rhombohedral AsLa<sub>8</sub>Sb<sub>3</sub>Te<sub>4</sub> [R-3m, #166] by r²SCAN+rVV10 → normalized first moment of the occupied Te 5s projected density of states about E<sub>F</sub> -12.03 eV, occupation n_5p per Te atom 4.4, normalized first moment of the occupied Te 5p projected density of states about E<sub>F</sub> -3.78 eV
Cu2AsTeSe2 [Cmc21] by r2SCAN meta-GGA → normalized first moment of the occupied Te 5s projected density of states about E<sub>F</sub> -11.30 eV, occupation n_5p per Te atom 4.3, normalized first moment of the occupied Te 5p projected density of states about E<sub>F</sub> -2.80 eV, occupation n_4p per Se atom 4.6, normalized first moment of the occupied Se 4p projected density of states about E<sub>F</sub> -3.61 eV
tetragonal CaSbSn [P4/nmm, #129] by r²SCAN+rVV10 → normalized first moment of the occupied Sb 5p projected density of states about E<sub>F</sub> -1.91 eV
monoclinic Ce<sub>2</sub>Na<sub>3</sub>Se<sub>6</sub>V [C2/m, #12] by r²SCAN+rVV10 → normalized first moment of the occupied Se 4p projected density of states about E<sub>F</sub> -2.46 eV
rhombohedral IrS<sub>8</sub>Sn<sub>3</sub> [R-3m, #166] by r²SCAN+rVV10 → normalized first moment of the occupied S 3p projected density of states about E<sub>F</sub> -2.52 eV
PbY5Te4 [I4/m] by r²SCAN+rVV10 → normalized first moment of the occupied Te 5s projected density of states about E<sub>F</sub> -12.89 eV, occupation n_5p per Te atom 4.5, normalized first moment of the occupied Te 5p projected density of states about E<sub>F</sub> -4.58 eV
tetragonal Am<sub>2</sub>Bi [I4/mmm, #139] by r²SCAN+rVV10 → normalized first moment of the occupied Bi 6p projected density of states about E<sub>F</sub> -2.38 eV
trigonal Cl<sub>9</sub>LiMn<sub>2</sub>Tl<sub>3</sub> [P-3m1, #164] by r²SCAN+U → normalized first moment of the occupied Cl 3p projected density of states about E<sub>F</sub> -2.34 eV
monoclinic As<sub>2</sub>SbTeY<sub>4</sub> [P2/m, #10] by r²SCAN+rVV10 → normalized first moment of the occupied Te 5p projected density of states about E<sub>F</sub> -4.12 eV
CeAg3Cl8 [R-3m, no. 166] by r²SCAN+rVV10 → normalized first moment of the occupied Cl 3p projected density of states about E<sub>F</sub> -2.74 eV
cubic Bi<sub>12</sub>LaRh<sub>4</sub> [Im-3, #204] by r²SCAN+rVV10 → normalized first moment of the occupied Bi 6s projected density of states about E<sub>F</sub> -11.25 eV, occupation n_6p per Bi atom 3.1, normalized first moment of the occupied Bi 6p projected density of states about E<sub>F</sub> -3.16 eV
rhombohedral CSe<sub>3</sub>Te<sub>3</sub>Y<sub>8</sub> [R-3m, #166] by r²SCAN+rVV10 → normalized first moment of the occupied Te 5p projected density of states about E<sub>F</sub> -4.17 eV, occupation n_4p per Se atom 4.5, normalized first moment of the occupied Se 4p projected density of states about E<sub>F</sub> -5.11 eV
Y2SbP [R-3m] by r²SCAN+rVV10 → normalized first moment of the occupied P 3p projected density of states about E<sub>F</sub> -2.65 eV
cubic ordered InSb<sub>0.125</sub>As<sub>0.875</sub> [F-43m, #216] by r²SCAN+rVV10 → normalized first moment of the occupied Sb 5p projected density of states about E<sub>F</sub> -2.28 eV, occupation n_4s per As atom 1.5, normalized first moment of the occupied As 4s projected density of states about E<sub>F</sub> -10.74 eV, occupation n_4p per As atom 3.7, normalized first moment of the occupied As 4p projected density of states about E<sub>F</sub> -2.67 eV
monoclinic AgAs<sub>3</sub>Ge<sub>2</sub> [Cc, #9] by r2SCAN meta-GGA → normalized first moment of the occupied As 4s projected density of states about E<sub>F</sub> -11.41 eV, occupation n_4p per As atom 3.6, normalized first moment of the occupied As 4p projected density of states about E<sub>F</sub> -3.56 eV
tetragonal CoFeP<sub>2</sub>Y [I-4m2, #119] by r2SCAN meta-GGA → normalized first moment of the occupied P 3p projected density of states about E<sub>F</sub> -5.14 eV
triclinic Mo<sub>6</sub>S<sub>4</sub>Se<sub>4</sub>Y [P1, #1] by r2SCAN meta-GGA → normalized first moment of the occupied S 3p projected density of states about E<sub>F</sub> -3.89 eV
triclinic C<sub>12</sub>H<sub>16</sub>AuS<sub>8</sub> [P1, #1] by r²SCAN+rVV10 → normalized first moment of the occupied S 3p projected density of states about E<sub>F</sub> -3.97 eV
Lu2Ni12As7 [P-6] by r2SCAN meta-GGA → normalized first moment of the occupied As 4s projected density of states about E<sub>F</sub> -12.73 eV, occupation n_4p per As atom 3.8, normalized first moment of the occupied As 4p projected density of states about E<sub>F</sub> -5.15 eV
tetragonal C<sub>2</sub>CoPa<sub>2</sub> [I4/mmm, #139] by r2SCAN meta-GGA → normalized first moment of the occupied C 2p projected density of states about E<sub>F</sub> -2.88 eV
orthorhombic As<sub>4</sub>La<sub>3</sub>Zr [Cmmm, #65] by r²SCAN+rVV10 → normalized first moment of the occupied As 4s projected density of states about E<sub>F</sub> -10.54 eV, occupation n_4p per As atom 3.8, normalized first moment of the occupied As 4p projected density of states about E<sub>F</sub> -2.62 eV
monoclinic Bi<sub>5</sub>In<sub>4</sub>Sn<sub>2</sub> [C2/m, #12] by r²SCAN+rVV10 → normalized first moment of the occupied Sn 5p projected density of states about E<sub>F</sub> -3.01 eV, occupation n_6s per Bi atom 1.8, normalized first moment of the occupied Bi 6s projected density of states about E<sub>F</sub> -10.72 eV, occupation n_6p per Bi atom 3.1, normalized first moment of the occupied Bi 6p projected density of states about E<sub>F</sub> -2.57 eV
tetragonal Bi<sub>8</sub>La<sub>4</sub>Pd<sub>3</sub> [P-4m2, #115] by r²SCAN+rVV10 → normalized first moment of the occupied Bi 6s projected density of states about E<sub>F</sub> -10.75 eV, occupation n_6p per Bi atom 3.3, normalized first moment of the occupied Bi 6p projected density of states about E<sub>F</sub> -2.34 eV
orthorhombic LaSc<sub>4</sub>Te<sub>6</sub> [Cmcm, #63] by r²SCAN+rVV10 → normalized first moment of the occupied Te 5s projected density of states about E<sub>F</sub> -12.32 eV, occupation n_5p per Te atom 4.6, normalized first moment of the occupied Te 5p projected density of states about E<sub>F</sub> -3.96 eV
EuCo2P2 [I4/mmm, no. 139] by r2SCAN meta-GGA → normalized first moment of the occupied P 3p projected density of states about E<sub>F</sub> -4.57 eV
trigonal Cr<sub>3</sub>GaS<sub>6</sub> [P3m1, #156] by r2SCAN meta-GGA → normalized first moment of the occupied S 3p projected density of states about E<sub>F</sub> -3.53 eV
tetragonal Am<sub>2</sub>BaCoS<sub>5</sub> [I4/mcm, #140] by r2SCAN meta-GGA → normalized first moment of the occupied Am 5f projected density of states about E<sub>F</sub> -0.77 eV, occupation n_3p per S atom 4.7, normalized first moment of the occupied S 3p projected density of states about E<sub>F</sub> -2.81 eV
monoclinic MnSbSe<sub>4</sub> [P2/m, #10] by r²SCAN+rVV10 → normalized first moment of the occupied Se 4p projected density of states about E<sub>F</sub> -3.10 eV
tetragonal C<sub>2</sub>CuTh<sub>2</sub> [I4/mmm, #139] by r2SCAN meta-GGA → normalized first moment of the occupied C 2p projected density of states about E<sub>F</sub> -2.39 eV
Y4P2SeS [P2/m] by r2SCAN meta-GGA → normalized first moment of the occupied S 3p projected density of states about E<sub>F</sub> -5.03 eV
monoclinic La<sub>6</sub>Sb<sub>2</sub>Se<sub>3</sub>Te [C2/m, #12] by r²SCAN+rVV10 → normalized first moment of the occupied Se 4p projected density of states about E<sub>F</sub> -4.41 eV
Ca5PuTe6 [C2/m] by r²SCAN+rVV10 → normalized first moment of the occupied Te 5p projected density of states about E<sub>F</sub> -3.65 eV